First-principles data

Ti2Co2SnTe [I-42d] | r2SCAN+rVV10 | rigidity modulus: 82 GPa | Young modulus: 210 GPa
SmAc3Be4O10 [P1] | DFT (r2SCAN) | rigidity modulus: 78 GPa | Young modulus: 198 GPa
Li3Y2AlN4 [P-3m1] | DFT (r2SCAN) | rigidity modulus: 111 GPa | Young modulus: 259 GPa
Ca2CdSb2 [Cmc2_1] | r2SCAN+rVV10 | rigidity modulus: 24 GPa | Young modulus: 59 GPa
Ti2Ta2C3Cl2 [P-3m1] | DFT (LDA) | rigidity modulus: 48 GPa | Young modulus: 123 GPa
ScGe3 [Cmcm] | DFT (r2SCAN) | rigidity modulus: 62 GPa | Young modulus: 150 GPa
MgAlAsSe [Pmn2_1] | r2SCAN+rVV10 | rigidity modulus: 27 GPa | Young modulus: 71 GPa
CsTlBa2V2O8 [P21] | DFT (r2SCAN) | rigidity modulus: 24 GPa | Young modulus: 62 GPa
(NO)(PF6) (nitrosyl hexafluorophosphate) [Cc] | r2SCAN+rVV10 | rigidity modulus: 8 GPa | Young modulus: 23 GPa
Nb2Zn5Al [P4/mmm] | DFT (r2SCAN) | rigidity modulus: 87 GPa | Young modulus: 215 GPa
Hf2TiO6 [Pbcn] | DFT (r2SCAN) | rigidity modulus: 74 GPa | Young modulus: 194 GPa
Ti2Nb2C3N [R-3m] | DFT (r2SCAN) | rigidity modulus: 203 GPa | Young modulus: 495 GPa
TaNiB [Pnma] | DFT (r2SCAN) | rigidity modulus: 187 GPa | Young modulus: 461 GPa
Sn4O7 [P4_2/m] | DFT (r2SCAN) | rigidity modulus: 67 GPa | Young modulus: 172 GPa
Ta2Ir2InSb [P-4m2] | r2SCAN+rVV10 | rigidity modulus: 81 GPa | Young modulus: 213 GPa
Mo2Al3B2 [Cmmm] | DFT (PBEsol) | rigidity modulus: 101 GPa | Young modulus: 256 GPa
ZnZr6S4 [Cmcm] | DFT (r2SCAN) | rigidity modulus: 50 GPa | Young modulus: 132 GPa
Co3RhSi8 [Pm-3m] | DFT (r2SCAN) | rigidity modulus: 59 GPa | Young modulus: 161 GPa
CuCdO2 [P4/mmm] | r2SCAN+U | rigidity modulus: 47 GPa | Young modulus: 128 GPa
Cu2HgSiTe3S [Cm] | r2SCAN+rVV10 | rigidity modulus: 24 GPa | Young modulus: 64 GPa
C14 Laves phase KAu2 [P63/mmc] | DFT (r2SCAN) | rigidity modulus: 24 GPa | Young modulus: 64 GPa
SrCa2PbSe4 [P4/mmm] | DFT (r2SCAN) | rigidity modulus: 31 GPa | Young modulus: 77 GPa
LuHf3C4 [Cmmm] | DFT (r2SCAN) | rigidity modulus: 160 GPa | Young modulus: 385 GPa
Co5Si9P [I-4] | DFT (r2SCAN) | rigidity modulus: 78 GPa | Young modulus: 206 GPa